First-principles data

We ran revTPSS on TiV3Co4Si4 [Pm, #6] (-1.6% uniaxial deformation along [100]) and found that its N(E) within ~0.4 eV of EF is 0.733 states/eV per atom.
When Ti3CN2 [Cmcm] is calculated with DFT-r2SCAN, the N(E) within ~0.4 eV of EF is 0.344 states/eV per atom and the ΔE relative to the Cmmm configuration is -2.198 meV/atom.
When W3NbO8 [P2/m] is calculated with DFT (LDA), the N(E) within ~0.4 eV of EF is 0.361 states/eV per atom.
When Ge9Si2C5 [Pm, #6] (at a pressure of 12 GPa) is calculated with optB88-vdW, the N(E) within ~0.4 eV of EF is 0.250 states/eV per atom.